Calculated properties

When a neutral B vacancy in BRh3Sc [Pm-3m, No. 221] (35-atom cell) is calculated with DFT (r2SCAN), the density of states within about 0.4 eV of the Fermi energy is 0.623 states/eV per atom. We ran r2SCAN+rVV10 on a (11-20)-oriented surface of ILaNiO6 [P312, No. 149] (5.2 Å film) and found that its magnetic moment per atom is 0.22 μB/atom. When the (010) surface of K2Li2HfSe4 [C2/m] (4.0 Å film) is calculated with hybrid DFT (HSE06), the average nearest-neighbor distance is 2.634 Å, the geometric slab thickness excluding atomic radii is 4.380 Å and the shortest interatomic distance is 2.453 Å. When Br2CsH [I4/mcm, No. 140] is calculated with WC, the bulk elastic modulus is 12 GPa.